Computed values

r2SCAN gives an In atom (bonded to 5 O; 3.10 Å from the defect) at interstitial H (charge +1; as a hydroxyl; nearest metals Ga at 2.5 Å, In at 2.7 Å, In at 2.7 Å, Ga at 2.8 Å and In at 3.1 Å) in a-In-Ga-O (cation ratio In:Ga = 1:1) (remark: not checked against measurements; a learned potential made the glass; without the cell's charged background, about 0.2 eV higher per unit of positive charge; with the core hole its sign may differ) an In 1s binding energy shift in the initial-state approximation, relative to the In mean in the pristine film of 0.11 eV and an initial-state In 1s core-level shift (CLS) from the same atom's binding energy in the pristine structure of 0.03 eV. r2SCAN+rVV10 on rescaled r2SCAN geometries gives the He_i defect in trimolybdenum silicide (Mo3Si) [Pm-3n] (other low-energy He site, coordination shell 3 Mo + 1 Si, distance to nearest ideal Si position 1.66 Å) (remark: not checked against measurements) an energy above the r2SCAN ground-state configuration (He coordinated by 3 Mo and 2 Si, ZPE not included) of 0.24 eV. PW6B95-D3(BJ)//ωB97X-D3(BJ) predicts that the complex of NiCl with GeH3Cl produced in the gas-phase abstraction reaction between NiCl2 and GeH3 (doublet state) (remark: not checked against measurements) has a 298 K enthalpy referenced to the isolated reactants of -165.4 kJ mol⁻¹. HSE06 on r2SCAN geometries predicts that an added Mn atom in a-Al2O3 (charge q = +1, EF − E_VBM = Eg/2, mean of the per-cell minimum-energy sites) (remark: not checked against measurements; a learned potential made the glass; charge or spin leaves the guest in some cells; an electronic state is unsure) has an E_sol vs. isolated Mn atom of -1.70 eV. HSE06 predicts that interstitial F in amorphous Ga-Zn-O with an Ga/Zn atomic ratio of 1/2 (mean over 4 sites with 1 Ga + 2 Zn around the defect's anion, Fermi level at the conduction band minimum, against ½F2) (remark: a learned potential made the glass; not checked against measurements) has a defect formation energy E^f[X^q] for q = -1 of -3.32 eV. PBEsol gives the band of the antisymmetric deformation of CH3 bonded to C (4 modes per cell) at the reacting site after the step Ru(dmbd)(CO)3 → Ru(dmbd)(CO)2* + CO (dmbd = 2,3-dimethylbutadiene) on β-Si3N4(0001) with 6.0 NH2/nm² and 6.0 NH/nm² (1.5 nm² supercell) (remark: such values missed their lab check in r2SCAN+rVV10; the product may have lower forms) an intensity-weighted average harmonic wavenumber of 1403 1/cm. RPBE//r2SCAN+rVV10 predicts that the reaction CH3* + H* → CH4(g) (recombinative desorption) at two top atoms that face each other across a trough (Ge-CH3 and Sn-H) on H-covered Ge(110) surface, apart from the reacting sites (surface cell area 1.36 nm²) (remark: not checked against measurements) has a reaction energy to the separated products of 0.10 eV, a pre-desorption reaction energy (to adsorbed products) of 0.21 eV and an energy of desorption of the gaseous product of -0.11 eV. r2SCAN+rVV10 gives the clean (1-102) facet of α-Al2O3 (surface unit cell of 1.22 nm²) an Ev of the slab's upper half relative to E_vac of -6.56 eV and a LUMO level of the upper half of the slab relative to vacuum of -1.76 eV. r2SCAN with HSE06 band edges gives the Pd_i defect in rhombohedral yttrium oxide fluoride (each chemical potential set to the energy per atom of the pure element) (remark: a lower state may be missing; not checked against measurements) a formation energy (EF = Eg/2) of 4.56 eV and a most stable charge state with the Fermi level at midgap of 0.00 e. harmonic transition-state theory on optB88-vdW//rev-vdW-DF2 gives the surface reaction AlH(CH3)2* → Al(CH3)2* + H* on NiAl (110), Al/Ni-terminated, carrying 3.7 Cp per nm² beforehand (1.64 nm² surface supercell) (remark: the same calculation in rev-vdW-DF2 missed its lab check on clean surfaces' barriers; an adsorbed state may be short-lived; the layer rearranges into a higher form than its reference, and a lower one may exist) a base-10 logarithm of the per-site reverse rate constant in s⁻¹ at 300 °C and unit coverages of 11.4. HSE06 predicts that interstitial Ru in alpha-GeSe [Pnma] (with the pure elements as reservoirs) (remark: a lower state may be missing; a hybrid suits this metal reservoir poorly; not checked against measurements) has a formation energy in the +2 charge state with the Fermi level at the valence band maximum of -0.38 eV. r2SCAN on HSE06 geometries predicts that Mn on Hf's site in HfSiO4 [I41/amd] (charge +2, spin 5/2, about Cs symmetry, nucleus: O with 1 Si at 1.72 Å and 1 Mn at 2.07 Å, 2.07 Å from the atom with the most spin) (remark: the sign means little, as η is near 1) has a ¹⁷O CQ of 3.00 MHz. PBE0-D3(BJ)//ωB97X-D3(BJ) predicts that the gas-phase protolysis NbCl5 + CH3CH2OH → Nb(CH3CH2O)Cl4 + HCl (remark: the same calculation in ωB97M-V missed its lab check on transition metals' reaction enthalpies) has an enthalpy of reaction at 298 K of -37.6 kJ mol⁻¹. G0W0@ωB97X-D3(BJ)//ωB97X-D3(BJ) gives gaseous Sb(OEt)2 (name: diethoxoantimony) (remark: not checked against measurements) an EB of occupied level 7 (numbered from the HOMO, degenerate levels grouped) of 11.2 eV, an EB of occupied level 8 (numbered from the HOMO, degenerate levels grouped) of 12.4 eV, an EB of occupied level 9 (numbered from the HOMO, degenerate levels grouped) of 12.7 eV, an EB of occupied level 10 (numbered from the HOMO, degenerate levels grouped) of 13.3 eV, an EB of occupied level 11 (numbered from the HOMO, degenerate levels grouped) of 13.9 eV and an EB of occupied level 12 (numbered from the HOMO, degenerate levels grouped) of 14.3 eV. r2SCAN gives an As vacancy with added H near the Al2O3/As-terminated GaAs(001) interface (0.7 Å deep in GaAs, interface 1, top As-terminated GaAs(001)/Al2O3 interface) (remark: one site in one model; the defect moves or rebonds away from this site; includes a wider rearrangement of the stack; its depth differs with its charge; not checked against measurements) a dissociation energy for release of a free H atom, defect charge q = +1 in both initial and final states of 2.21 eV, a dissociation energy for release of a free H atom, defect charge q = 0 in both initial and final states of 3.28 eV and a H binding energy Eb (free-atom reference, EF at the GaAs VBM, positive = bound) of 3.28 eV. HSE06//r2SCAN+rVV10 predicts that the removal of one surface atom as SiH4(g) on Si(110), with one H on each top Si atom, after adsorbing 9.6 H per nm² (1.25 nm² cell) (remark: not checked against measurements; a rebuilt layer, which a real surface needn't reach; an upper bound) has a minimum removal energy over the sites sampled, any ligands coming from the surface of 1.06 eV.